HSE06 on r2SCAN geometries run on amorphous In-Ga-Zn-O (In:Ga:Zn = 5:1:3), O atom (bonded to 1 In, 1 Ga and 1 Zn; 2.70 Å from the defect) at an O vacancy holding one H (charge -1; as H on metal; the missing O was bonded to 4 In; nearest metals In at 1.7 Å, In at 1.8 Å, In at 2.2 Å, In at 2.4 Å and Zn at 3.2 Å) (remark: such values missed their lab check; a learned potential made the glass; it may ionize in a larger cell; metals trap two of the electrons, and in HSE06 such forms are almost never as stable as charge +1) finished: ¹⁷O QCC (C_Q) = 4.83 MHz
r²SCAN run on amorphous In-Ga-Zn oxide (In:Ga:Zn = 2:3:1), O atom (bonded to 1 In, 1 Ga and 2 Zn; 2.82 Å from the defect) at interstitial H (charge +1; as a hydroxyl; nearest metals Ga at 2.6 Å, Ga at 2.6 Å, In at 2.7 Å, Zn at 2.8 Å and Ga at 2.8 Å) (remark: such values missed their lab check; a learned potential made the glass; includes a lasting rearrangement of the glass) finished: ¹⁷O QCC (C_Q) = 2.37 MHz, ηQ = 0.76
LAK on r2SCAN geometries run on amorphous In-Ga oxide (In:Ga = 1:2), O atom (bonded to 2 In and 2 Ga; to 1 In and 2 Ga without the defect; 3.57 Å from the defect) at an O vacancy with one H 3.6 Å away (charge -1; as H on metal; the missing O was bonded to 1 In and 2 Ga; the metals nearest to the vacant site are In at 1.5 Å, Ga at 1.7 Å, In at 2.5 Å, Ga at 3.0 Å and Ga at 3.3 Å) (remark: such values missed their lab check; a learned potential made the glass; metals trap two of the electrons, and in HSE06 such forms are almost never as stable as charge +1) finished: ¹⁷O QCC (C_Q) = 2.19 MHz
r²SCAN run on amorphous In-Ga-Zn-O (In:Ga:Zn = 1:2:1), O atom (bonded to 1 In and 2 Ga; 3.97 Å from the defect) at an O vacancy with one H 3.9 Å away (charge -1; as H on metal; the missing O was bonded to 1 In and 2 Ga; the metals nearest to the vacant site are In at 1.4 Å, Ga at 1.7 Å, Zn at 2.2 Å, Ga at 2.8 Å and Zn at 3.6 Å) (remark: such values missed their lab check; a learned potential made the glass; metals trap two of the electrons, and in HSE06 such forms are almost never as stable as charge +1) finished: ¹⁷O QCC (C_Q) = 4.66 MHz, ηQ = 0.73
LAK on r2SCAN geometries run on amorphous Ga-Zn oxide (Ga:Zn = 2:1), O atom (bonded to 2 Ga and 1 Zn; 2.71 Å from the defect) at an O vacancy (charge 0; the missing O was bonded to 3 Ga; nearest metals Ga at 1.3 Å, Ga at 1.8 Å, Ga at 2.9 Å, Zn at 3.4 Å and Ga at 3.5 Å) (remark: such values missed their lab check; a learned potential made the glass; includes a lasting rearrangement of the glass; the sign means little, as η is near 1) finished: ¹⁷O QCC (C_Q) = 3.88 MHz
r²SCAN run on amorphous In-Ga-Zn oxide (In:Ga:Zn = 1:4:1), O atom (bonded to 1 In, 1 Ga and 1 Zn; 3.39 Å from the defect) at interstitial H (charge -1; as a hydroxyl; nearest metals Ga at 2.4 Å, In at 2.4 Å, Ga at 2.5 Å, Zn at 2.6 Å and Ga at 2.7 Å) (remark: such values missed their lab check; a learned potential made the glass; metals trap two of the electrons, and in HSE06 such forms are almost never as stable as charge +1) finished: ¹⁷O QCC (C_Q) = 4.74 MHz, ηQ = 0.42
LAK on r2SCAN geometries run on low-density amorphous InGaZnO₄ (4.75 g/cm³), O atom (bonded to 2 Ga and 1 Zn; 2.80 Å from the defect) at an O vacancy holding two H (charge 0; as two H on metals; the missing O was bonded to 1 In and 3 Zn; nearest metals Zn at 1.8 Å, In at 1.9 Å, Zn at 2.0 Å, Zn at 3.2 Å and Zn at 3.2 Å) (remark: such values missed their lab check; a learned potential made the glass; includes a lasting rearrangement of the glass; the sign means little, as η is near 1) finished: ¹⁷O QCC (C_Q) = 4.38 MHz
r²SCAN run on amorphous In-Ga-Zn-O (In:Ga:Zn = 10:1:1), O atom (bonded to 4 In; 3.35 Å from the defect) at an O vacancy (charge 0; the missing O was bonded to 3 In and 1 Ga; nearest metals Ga at 1.7 Å, In at 1.9 Å, In at 2.4 Å, In at 2.9 Å and In at 3.5 Å) (remark: such values missed their lab check; a learned potential made the glass; the sign means little, as η is near 1) finished: ¹⁷O QCC (C_Q) = -2.51 MHz, ηQ = 0.96